Simulation summary

Task: estimate the r2SCAN+U result for MnNbO6Sr2 (space group I4/m).
Answer: mean atomic volume 12.5 Å^3/atom

Task: estimate the r²SCAN result for AuBaPdSn2 (space group P4/nmm).
Answer: density ρ 8.83 g/cc